DFT results

Task: estimate the LAK result for ordered KTa0.5Nb0.5O3 (space group Amm2) (remark: doubtful: it includes the strain energy of another functional's geometry).
Answer: formation energy per atom -2.89 eV/atom